Calculated properties

- monoclinic SrAuTeO6 in C2: DFT-r2SCAN Te–O nearest-neighbor distance 1.90 angstrom, Au–O nearest-neighbor distance 2.01 angstrom, Sr–O nearest-neighbor distance 2.52 angstrom